Computed values

## Pd₃Cu₅Au₃ (space group Cm, monoclinic)
DFT (r2SCAN) results
bare plasma frequency ωpl: 5.54 eV
r.m.s. Fermi speed: 7.78 ×10⁵ m/s
product of electrical resistivity ρ and carrier mean free path λ: 13.3 ×10⁻¹⁶ Ω m²
plasma frequency along the direction where it is lowest: 5.03 eV
maximum plasma energy ħω_p: 6.22 eV
product of resistivity and electron mean free path along the most favourable axis: 11.0 ×10⁻¹⁶ Ω m²

## Sc₂Pt₂In (space group Immm, orthorhombic)
DFT (r2SCAN) results
magnitude of the In quadrupole coupling constant: 424 MHz
highest NQR transition frequency for In: 69.5 MHz

## Pd₃Ag₁₃ (space group Amm2, orthorhombic)
DFT (r2SCAN) results
NN Ag–Ag separation: 2.84 Å
closest Pd–Ag contact distance: 2.84 Å

## Sr₃YIn₄ (space group P4/mmm, tetragonal)
DFT (r2SCAN) results
C11: 47.8 GPa
C12: 30.6 GPa
C13: 30.8 GPa
C33: 47.0 GPa
C44: 34.4 GPa
C66: 36.5 GPa

## AgIrS₂ (space group P6₃/mmc, hexagonal)
hybrid DFT (HSE06) results
computed Eg: 1.83 eV

## Ca₂Rh₁₂Si₇ (space group P6̄, hexagonal)
DFT (r2SCAN) results
interband contribution to ε2 at 0.5 eV: 81
interband contribution to ε2 at 0.75 eV: 49
interband contribution to ε2 at 1 eV: 41
interband contribution to ε2 at 1.25 eV: 38
interband contribution to ε2 at 1.5 eV: 30
interband contribution to ε2 at 2 eV: 22

## Pd₈In₂Se (space group P4/mmm, tetragonal)
DFT (r2SCAN) results
closest Pd–Se contact distance: 2.55 Å
closest Pd–In contact distance: 2.80 Å
NN Pd–Pd separation: 2.82 Å

## Sc3Rh2Ga9 (space group Immm)
DFT (r2SCAN) results
reflectivity for light of wavelength 450 nm: 52 %
reflectivity for light of wavelength 550 nm: 57 %
reflectivity for light of wavelength 633 nm: 56 %
reflectivity for light of wavelength 650 nm: 55 %

## KLiInCl5 (space group C2/c)
r²SCAN+rVV10 results
mean Bader atomic volume of potassium: 21.9 Å3
mean Bader atomic volume of lithium: 3.7 Å3
mean Bader atomic volume of indium: 13.6 Å3
mean Bader atomic volume of chlorine: 33.8 Å3

## SrNbTeO₆ (space group P3̄1c, trigonal)
DFT (r2SCAN) results
mean Bader effective charge QB of Sr: 1.72 e
mean Bader effective charge QB of Nb: 2.76 e
mean Bader effective charge QB of Te: 2.97 e
mean Bader effective charge QB of O: -1.24 e

## VRu₂Ir (space group P1, triclinic)
DFT (r2SCAN) results
orbital-resolved DOS at EF for V 3d (eV⁻¹ per V atom): 0.84
orbital-resolved DOS at EF for Ru 4d (eV⁻¹ per Ru atom): 0.57
orbital-resolved DOS at EF for Ir 5d (eV⁻¹ per Ir atom): 0.34

## Nb₄AuInC₂ (space group P6̄m2, hexagonal)
DFT (r2SCAN) results
electronic DOS at the Fermi energy: 0.38 per eV per atom

## Ba₃CaIr₂O₉ (space group P3̄m1, trigonal)
hybrid DFT (HSE06) results
highest Ir on-site moment magnitude within atom-centered spheres: 0.86 μ_B
highest O on-site moment magnitude within atom-centered spheres: 0.24 μ_B

## Pd₅Ge (space group C2/m, monoclinic)
DFT (r2SCAN) results
lightness (L*): 83
redness (a*): 0.00
CIELAB b*: 6
chroma in the CIE L*a*b* colour space: 6

## Ba₃Sc₄O₉ (space group R3̄m, rhombohedral)
DFT (r2SCAN) results
Ba 5p orbital occupancy per atom: 5.9
centroid of the occupied Ba 5p PDOS (E_VBM = 0): -10.90 eV
Sc 3d orbital occupancy per atom: 1.3
centroid of the occupied Sc 3d PDOS (E_VBM = 0): -2.20 eV
O 2p orbital occupancy per atom: 5.1
centroid of the occupied O 2p PDOS (E_VBM = 0): -1.63 eV

## Cu7P (space group Fm-3m)
DFT (r2SCAN) results
V/N: 11.6 A^3/atom

## Ag₂CuTeS₄ (space group I4̄, tetragonal)
DFT (r2SCAN) results
real part of the dielectric constant at a wavelength of 633 nm: 8.9
imaginary part of the relative permittivity at 633 nm: 15

## Mg₃₀NiVO₃₂ (space group P4/mmm, tetragonal)
r²SCAN+U results
energy separation between the spin-up and spin-down valence band maxima: 3.02 eV
E_CBM(opposite spin) − E_CBM: 0.82 eV

## MgCoRh₂ (space group P4/mmm, tetragonal)
DFT (r2SCAN) results
electronic DOS at the Fermi energy: 0.57 per eV per atom

## Ag₃ZnIn₂ (space group C2/c, monoclinic)
DFT (r2SCAN) results
incompressibility: 76 GPa

## BaTaH₇ (space group P2₁, monoclinic)
DFT (r2SCAN) results
computed Eg^dir: 1.51 eV
computed SOC-corrected band gap: 1.46 eV

## Zr2WCo3 (space group R-3m)
DFT (r2SCAN) results
bare plasma frequency ωpl: 2.50 eV
r.m.s. Fermi speed: 2.26 ×10⁵ m/s
product of electrical resistivity ρ and carrier mean free path λ: 19.5 ×10⁻¹⁶ Ω m²
plasma frequency along the direction where it is lowest: 1.94 eV
maximum plasma energy ħω_p: 2.73 eV
product of resistivity and electron mean free path along the most favourable axis: 16.6 ×10⁻¹⁶ Ω m²

## CaAg₂Au₈ (space group C2/m, monoclinic)
DFT (r2SCAN) results
electronic DOS at the Fermi energy: 0.25 per eV per atom

## Sr2NiZn3 (space group Pmm2)
DFT (r2SCAN) results
C44: 14.9 GPa
C55: 18.6 GPa
C66: 18.4 GPa